First-principles data

compound & functional & remark & log10 of the forward rate constant in s⁻¹ at 200 °C, per site at unit coverages & log10 of the forward rate constant in s⁻¹ at 300 °C, per site at unit coverages & log10 of the forward rate constant in s⁻¹ at 400 °C, per site at unit coverages \\
\hline
the reaction WCl5* + Si* → WCl4* + SiCl* on W(110) & harmonic transition-state theory on optB88-vdW//rev-vdW-DF2 & the same calculation in rev-vdW-DF2 missed its lab check on barriers; a lower minimum lies just before the saddle; only an estimate, as no saddle converged & 4.9 & 6.3 & 7.3 \\